2H-SrNiO3, +2.4% equibiaxial strain in (11-20), other strain components zero / vdW-DF3-opt1 / calculated band gap: 1.1 eV
AcLaTl2Te3Se (space group C2/m, no. 12), +1% isotropic strain within the (001) plane / hybrid DFT (HSE06) / calculated band gap: 1.9 eV
KRuAlH6 (space group P312) / TASK / calculated band gap: 3.0 eV
titanium copper telluride (Ti6CuTe2) (space group P-62m, no. 189), cell parameters taken from Zr6CuTe2 / r2SCAN+SOC / calculated band gap: 0.0 eV
lead mercury zinc selenide (PbHgZn2Se4) (space group P3m1, no. 156) / TASK / calculated band gap: 1.8 eV
hafnium tin selenide (HfSn4Se10) (space group P-3m1, no. 164), -3% uniaxial deformation along [1-100] / HSE06+D3 / calculated band gap: 0.9 eV
Zn4P6N12O (space group I-43m, no. 217) / DD-r2SCANH / calculated band gap: 5.4 eV
CO2 (space group P42/mnm), started as P42/mnm / evGW0@r2SCAN / calculated band gap: 11.0 eV
Sc-Mn-Pb compound ScMnPb (space group P4/nmm, no. 129) / hybrid DFT (HSE06) / calculated band gap: 0.0 eV
Ba2HgSbBi (space group Cmc2_1, no. 36), +1.5% isotropic strain within the (001) plane / DFT (PBEsol) (remark: doubtful: the gap is so narrow that the bands may be crossed or inverted) / calculated band gap: 0.0 eV
CdAlGaS2Te2 (space group C2, no. 5) / WC / calculated band gap: 1.2 eV
zinc indium bismuth selenide (Zn3InBiSe6) (space group R3, no. 146), cell parameters taken from Zn3TlInSe6 / DFT (PBEsol) / calculated band gap: 1.1 eV
Ca2AgCuS2F2 (space group P-4m2, no. 115) / AM05 / calculated band gap: 1.5 eV
C20H16Br2 (space group P-1, no. 2), +1.5% equibiaxial strain in (001), other strain components zero / DFT (LDA) / calculated band gap: 3.3 eV
Co-Pt compound CoPt (space group P4/mmm, no. 123), cell parameters taken from RuPt / SCAN+rVV10 / calculated band gap: 0.0 eV; vs experiment: unstrained CoPt (phase not stated): band gap 0 eV (metallic, no gap)
ordered Al0.5Ga0.5P0.5Sb0.5 (space group Pm, no. 6) / MS-B86bl / calculated band gap: 0.2 eV
titanium vanadium nitride (Ti3VN4) (space group Cmmm, no. 65), -0.75% isotropic strain within the (001) plane / DFT (PBEsol) / calculated band gap: 0.0 eV
Ge3Si6C (space group R3m, no. 160) / mBEEF / calculated band gap: 0.0 eV
MgY2Te4 (space group R-3m), on the lattice of MgBi2Te4 / HSE06+D3(BJ) / calculated band gap: 1.8 eV
Hg3Pb4S3Se4 (space group R3m, no. 160) / hybrid DFT (HSE06) / calculated band gap: 0.3 eV
monoclinic ZnWO4 / GLLB-SC / calculated band gap: 4.9 eV
SrMnP (space group P4/nmm), at 4.5 GPa / PBEsol+SOC / calculated band gap: 0.0 eV
copper manganese oxide (CuMn2O4) (space group Fd-3m, no. 227), up-up-down-down magnetic structure / DFT (LDA) / calculated band gap: 0.0 eV
Li-Sc-Pd-Ni compound LiScPdNi (space group F-43m, no. 216), cell parameters taken from MgScPdNi / DFT (PBEsol) / calculated band gap: 0.0 eV
Ce2GeCl2 (space group P-3m1, no. 164), at 8 GPa / HSE06+D3(BJ) (remark: doubtful) / calculated band gap: 0.5 eV
magnesium arsenide (MgAs2) (space group Cmce, no. 64) / B3PW91 / calculated band gap: 0.8 eV
Ir-Rh-In compound IrRh6In (space group P4/mmm, no. 123) / TM / calculated band gap: 0.0 eV
yttrium palladium zinc oxide (Y2PdZnO6) (space group R-3, no. 148) / DD-RSH-CAM / calculated band gap: 4.3 eV
lithium niobate-type ZnGeO3, -2.4% isotropic strain within the (11-20) plane / MS-B86bl / calculated band gap: 2.0 eV
magnesium gallium tin oxide (MgGa2SnO6) (space group R3, no. 146) / r2SCAN0 / calculated band gap: 5.5 eV
Ga4TeSe3 (space group Pm) / B1WC / calculated band gap: 1.6 eV
C3H6Cl6Si3 (space group P-1), at 0.5 GPa / HSE06+D3(BJ) / calculated band gap: 6.6 eV